DFT results

a-InGaZnO (In:Ga:Zn = 1:2:1), O atom (bonded to 1 In, 1 Ga and 1 Zn; to 1 In, 1 Ga and 2 Zn without the defect; 3.18 Å from the defect) at an O vacancy (charge +2; the missing O was bonded to 1 In and 2 Ga; nearest metals Ga at 2.1 Å, In at 2.4 Å, Ga at 2.5 Å, Ga at 3.2 Å and Ga at 3.4 Å) / r2SCAN (remark: such values missed their lab check; a learned potential made the glass) / ¹⁷O C_Q 2.36 MHz / asymmetry ηQ of the quadrupole coupling tensor 0.82
indium gallium oxide (amorphous, 3 In per 1 Ga), O atom (bonded to 1 In and 3 Ga; 3.10 Å from the defect) at interstitial H (charge +1; as a hydroxyl; nearest metals In at 2.8 Å, Ga at 2.9 Å, In at 2.9 Å, In at 3.1 Å and In at 3.1 Å) / r2SCAN (remark: such values missed their lab check; a learned potential made the glass; includes a lasting rearrangement of the glass) / ¹⁷O C_Q 4.31 MHz / asymmetry ηQ of the quadrupole coupling tensor 0.54